{"compound": "a-In-Ga-O (cation ratio In:Ga = 1:1)", "system": "In atom (bonded to 5 O; 3.45 Å from the defect) at an O vacancy (charge 0; the missing O was bonded to 3 Ga; nearest metals Ga at 1.4 Å, Ga at 1.9 Å, Ga at 2.3 Å, In at 3.4 Å and Ga at 3.7 Å)", "method": "r2SCAN", "remark": "not checked against measurements; a learned potential made the glass; with the core hole its sign may differ", "initial-state ΔBE(In 1s) vs. the In mean in the defect-free film [eV]": 0.36, "initial-state In 1s core-level binding energy shift relative to the same atom in the defect-free structure [eV]": -0.06}
{"compound": "Si–Si bond scission by HF2⁻ in water for the silicon model cluster SiH(SiH3)2–SiH3", "system": "associative pathway, 4 additional explicit waters, etchant concentration 1 mol/L", "method": "PBE0-D3(BJ)/SMD//B3LYP-D4", "remark": "this method missed its lab check; the change with temperature is unreliable", "log10 of the pseudo-first-order Eyring rate constant per bond in s⁻¹ at 80 °C and 1 mol/L etchant": -7.6}
{"compound": "cubic CdTe", "space_group": "F-43m", "system": "(001)[110] shear loading, all other σ_ij = 0", "method": "r2SCAN", "strain normal to the shear plane at 36.8% shear strain [%]": 9.2, "strain normal to the shear plane at 38.5% shear strain [%]": 12.1}
{"compound": "gas-phase ligand-exchange reaction MoF5 + AlH(CH3)2 → MoHF4 + Al(CH3)2F", "method": "ωB97X-D3(BJ)", "ΔS_rxn at 298 K and 1 bar [J/(mol K)]": 0.1, "zero-point energy correction to the reaction enthalpy [kJ mol⁻¹]": 4.6}
{"compound": "the reaction CH3CH2OH* → CH3CH2O* + H* on Mo(110) precovered with 1.1 PhMe per nm²", "system": "1.75 nm² cell", "method": "harmonic transition-state theory on rev-vdW-DF2", "remark": "this method missed its lab check on clean surfaces' barriers; any barrier to entering the layer is left out", "log10 of the probability of reaction per impinging gas molecule at 300 °C, provided the layer does not block it": 0.0}
{"compound": "the reaction AlF* + H* → Al* + HF* on Al/Ru-terminated RuAl(110)", "method": "harmonic transition-state theory on rev-vdW-DF2", "remark": "this method missed its lab check on barriers", "log10 of the forward rate constant in s⁻¹ at 200 °C, per site at unit coverages": -11.5, "log10 of the forward rate constant in s⁻¹ at 300 °C, per site at unit coverages": -7.2, "log10 of the forward rate constant in s⁻¹ at 400 °C, per site at unit coverages": -4.1, "base-10 logarithm of the per-site reverse rate constant in s⁻¹ at 300 °C and unit coverages": 12.5}
{"compound": "an O vacancy with added N near the interface of amorphous Al2O3 on amorphous InGa3Zn2O8", "system": "5.2 Å into the amorphous Al2O3 from interface 1", "method": "TASK", "remark": "one site in one model; shallow levels aren't counted; the defect moves or rebonds away from this site; includes a wider rearrangement of the stack; a more oxidized form may be more stable", "equilibrium trap charge state with E_F at E_v of a-InGa3Zn2O8 [e]": 5}
{"compound": "bare Co(0001)", "system": "surface Co atom (bonded to 9 Co, and to B and Cl of the adsorbate; 0.1 Å above the adsorbate-free surface's top heavy atom; one of 3 alike) beside intact adsorbed BCl3, coverage 1.19 per nm²", "method": "r2SCAN on r2SCAN+rVV10 geometries", "remark": "at best metastable, as a reacted form is lower", "Bader atomic charge q(Co) in the electronic ground state [e]": 0.09, "Bader charge of Co with the core hole (hole charge included) [e]": -0.01, "ground-state spin moment localized on Co [μB]": 1.67, "site-resolved Co spin moment after core-hole creation [μB]": 0.43}
{"compound": "C-site vacancy in the interface region of SiO2 on a 4H-SiC(1-100) substrate", "system": "in 4H-SiC at 0.2 Å from interface 2, a (1O, 3Si)-coordinated site", "method": "r2SCAN", "remark": "one site in one model; one charge is only metastable; the defect moves or rebonds away from this site; includes a wider rearrangement of the stack; the same calculation in HSE06 missed its lab check", "E(+2/+1) − E_V in terms of the 4H-SiC valence band edge [eV]": -0.16, "E(+2/0) − E_V in terms of the 4H-SiC valence band edge [eV]": -0.16, "E(+1/0) − E_V in terms of the 4H-SiC valence band edge [eV]": -0.17, "E(0/-1) − E_V in terms of the 4H-SiC valence band edge [eV]": 3.53, "E(0/-2) − E_V in terms of the 4H-SiC valence band edge [eV]": 3.36, "E(-1/-2) − E_V in terms of the 4H-SiC valence band edge [eV]": 3.19}
{"compound": "bare Ta(110) substrate", "system": "ordered monolayer of C6H6O (R-OH → RO* + ½ H2, R = phenyl), 5.21 molecules per square nanometre, with 2 in the computational cell", "method": "rev-vdW-DF2", "remark": "this kind of calculation missed its lab check", "d_SAM (top uncoated-surface atom to top adsorbate atom, excl. H) [Å]": 5.5}
{"compound": "non-crystalline HfO2 carrying 6.7 fluorine atoms per nm² of surface", "system": "surface Hf atom (bonded to 4 O and 2 F, and to O of the adsorbate; 3.3 Å below the adsorbate-free surface's top heavy atom) beside intact adsorbed H2O2, surface coverage 0.84 nm⁻²", "method": "r2SCAN ΔSCF on r2SCAN+rVV10 geometries", "remark": "its lab check passed, but had no case like this; one small patch, and a learned potential made the glass; the surface is metastable, as it has a lower form; its calibration, in a metal, may not carry over; a bond of the surface opens; less sure for a transition metal in a compound", "Hf 4f7/2 core ionization energy (relative to the vacuum level of the surface with no adsorbate, calibrated using one experimental peak) [eV]": 22.71}
{"compound": "cubic TiN", "space_group": "Fm-3m", "system": "triangular-microfaceted close-packed step (B step) between Ti-terminated (111) terraces, unreconstructed single-layer step, (331) vicinal, 6.0 Å terraces, lowest-energy PBEsol edge termination at midway chemical potentials, least-coordinated atom Ti with 3 neighbours, 0.67 excess N atoms per period relative to bulk and terraces, Ti atom with 3 neighbours within 2.53 Å", "method": "PBEsol", "outward displacement from the bulk position normal to the vicinal surface [Å]": -0.16, "average change from bulk in the lengths of bonds to neighboring atoms [%]": -6.5, "mean energy of the filled d states (E_F set to zero) [eV]": -2.84}